Simulation summary

Within HSE06, In4Sb3PS4 [Cm] is found to have a calculated electronic band gap of 0.0 eV. Within PET-OMat-S (machine-learned potential), Co2Fe2PtNi3 intermetallic [I4mm] is found to have an elastic modulus C44 of 120.2 GPa, a VRH Poisson's ratio of 0.286, a speed of sound (longitudinal, polycrystalline) of 5.296 km s⁻¹, an aggregate shear-wave velocity V_S of 2.900 km s⁻¹ and a Debye temperature from elastic constants of 423.8 K. Within HSE03, RuFeCoGa intermetallic [P42/mmc] is found to have a magnetic moment per atom of 1.2 Bohr magnetons per atom. Within PBEsol, NaBSe2 [I-42d] is found to have a static dielectric constant κ of 10.